{"compound": "isolated slab with 2 metal-atom layers built from bulk ferroelectric Pca21 HfO2 in the (001) orientation", "system": "polar axis c, with 1 × (F⁻ added on the positive face and O replaced by F on the negative face) per 26 Å² cell, faces named by its polarization as cut", "method": "LDA on r²SCAN+rVV10 geometries", "remark": "not checked against measurements; the film left that phase as it relaxed, and what it became depends on the search; rough, as the bare film leaves this phase", "energy change from the bare film (per pair of charges put on the faces, taking up HF and giving off H2O, negative if favorable) [eV]": -2.075}
{"compound": "second transition state in the aqueous cleavage of the B-N bond of B(NH2)(OH)-NHB(NH2)2 (a cluster model of boron nitride) by OH⁻", "system": "3 further explicit waters, etchant at 1 mol/L, associative path; at this point: H transfer", "method": "ωB97M-V/SMD//B3LYP-D4", "B-N Wiberg bond order (bond to the leaving group)": 0.66, "intrinsic atomic orbital charge on the central B [e]": 0.81, "intrinsic atomic orbital charge on the leaving N [e]": -0.80}
{"compound": "oxygen vacancy near the a-Al2O3/a-InGaZn4O7 interface", "system": "6.7 Å into the amorphous InGaZn4O7 from interface 2, at a site bonded to 1 Ga + 1 In + 1 Zn", "method": "DFT-HSE06", "remark": "one site in one model; a metastable level; the glass itself may hold the carrier; not converged with the cell's size; a lower structure may be missing; this method missed its lab check", "transition level above valence band of amorphous InGaZn4O7 (+2/+1) [eV]": 2.09, "transition level below conduction band of amorphous InGaZn4O7 (+2/+1) [eV]": 0.38, "transition level above valence band of amorphous Al2O3 (+2/+1) [eV]": 2.38, "transition level below conduction band of amorphous Al2O3 (+2/+1) [eV]": 3.06}
{"compound": "hydrolytic cleavage of the silicon–oxygen bond of the SiO2 model compound SiF3-OSiF3 by H2O in an aqueous medium", "system": "3 further explicit waters, in pure water, associative path", "method": "ωB97M-V/SMD//B3LYP-D4", "remark": "this method missed its lab check; in ωB97M-V/SMD it lies below a neighboring minimum, so is no barrier from that side", "Gibbs energy of the second transition state relative to the separated reactants (H transfer, 25 °C) [kJ/mol]": -9.3}